Computed values

Within HISS + one-dimensional multiphonon theory with HSE06 coupling, Bi on Al's site in α-Al2O3 [R-3c] (net spin 0 μB at charge +2 and 1 μB at charge +1) (remark: depends on where the coupling is taken; such values missed their lab check badly, and real capture can be far faster) is found to have a direct non-radiative multiphonon capture cross-section for holes at 300 K, defect initially in charge state +1 of 1.3e-22 cm².